We ran r2SCAN-D4//ωB97X-D3(BJ) on e + RuOCl2 → O + RuCl2+ + 2e (dissociative ionization, gas phase) (remark: not checked against measurements; a ground state's spin is unsure) and found that its minimum energy thermochemically required for the reaction at 0 K is 14.03 eV.
When interstitial O in amorphous Ga2O3 (at a site where it rests at charge 0 as a peroxide ion, with O bonded to Ga at 2.14 Å, Ga at 2.16 Å, and O bonded to Ga at 1.84 Å, Fermi level at the conduction band minimum, against ½O2) is calculated with DD-PBE0 (remark: a learned potential made the glass; not checked against measurements, and a related check on crystals missed; one site in one model), the ΔE_f (charge 0) is 0.53 eV and the ΔE_f (charge -2) is -4.00 eV.